Simulation summary

t-ZrO2 (110) slab in vacuum (P42/nmc, 8 cation layers), indices defined for lattice constants 3.6, 3.6, 5.2 Å, nothing adsorbed; r2SCAN+rVV10 (remark: not checked against measurements; it may have no barrier to the lower form; only metastable; the k-mesh can miss a band edge); IP (average of both sides): 7.44 eV; mean electron affinity of the two faces: 3.76 eV; calculated energy gap (counting any surface states): 3.68 eV
freestanding (100)-oriented monoclinic Hf0.5Zr0.5O2 (P21/c) thin film with a thickness of 8 cation layers, plane-by-plane Hf/Zr ordering, uncovered surfaces; HSE06 on r2SCAN+rVV10 geometries (remark: this method missed its lab check; the k-mesh can miss a band edge); ionization energy from the bulk VBM averaged over both surfaces: 8.56 eV
free-standing (010) slab of nonpolar orthorhombic (Pbcn) HfO2 with 8 cation layers, indices defined for lattice constants 4.9, 5.7, 5.2 Å, nothing adsorbed; HSE06 on r2SCAN+rVV10 geometries (remark: not checked against measurements; the k-mesh can miss a band edge); IP (average of both sides): 8.02 eV; mean electron affinity of the two faces: 2.22 eV; calculated energy gap (counting any surface states): 5.80 eV